LaCu3O2(CO3) (Pcca) by r2SCAN+rVV10 → ρ 5.25 g/cm3, ΔE vs. competing phases 89 meV per atom, E_coh 5.49 eV atom⁻¹
Mn2SiO6 (Pbcn) by r2SCAN+U → ρ 5.00 g/cm3, ΔE vs. competing phases 87 meV per atom
MgOs2O6 (C2/m) by DFT-r2SCAN → ρ 8.72 g/cm3, E_coh 5.42 eV atom⁻¹
Y2HgS4 (I-4m2) by r2SCAN+rVV10 → ρ 5.24 g/cm3, ΔE vs. competing phases 52 meV per atom, E_coh 4.86 eV atom⁻¹
InAlNbSe5 (P-1) by r2SCAN+rVV10 → ρ 5.38 g/cm3, ΔE vs. competing phases 203 meV per atom, E_coh 4.04 eV atom⁻¹
ZrSi2S6 (P21/c) by r2SCAN+rVV10 → ρ 2.73 g/cm3, ΔE vs. competing phases 11 meV per atom, E_coh 4.88 eV atom⁻¹
Y4B3 (P-3m1) by DFT-r2SCAN → ρ 4.79 g/cm3, ΔE vs. competing phases 64 meV per atom, E_coh 5.35 eV atom⁻¹
GaMoO2 (P-6m2) by DFT-r2SCAN → ρ 5.50 g/cm3, ΔE vs. competing phases 319 meV per atom, E_coh 4.93 eV atom⁻¹, N(EF) 0.24 per eV per atom
CaCdO2 (P4/mmm) by DFT-r2SCAN → ρ 5.74 g/cm3, ΔE vs. competing phases 2 meV per atom, E_coh 4.45 eV atom⁻¹
AlTiS3 (R32) by r2SCAN+rVV10 → ρ 3.20 g/cm3, ΔE vs. competing phases 104 meV per atom, E_coh 4.94 eV atom⁻¹, N(EF) 0.37 per eV per atom
SrCuIn5 (Cmmm) by DFT-r2SCAN → ρ 6.74 g/cm3, ΔE vs. competing phases 13 meV per atom, E_coh 2.83 eV atom⁻¹, N(EF) 0.27 per eV per atom
LaRh (Cmcm) by DFT-r2SCAN → ρ 8.50 g/cm3, E_coh 5.45 eV atom⁻¹, N(EF) 0.342 per eV per atom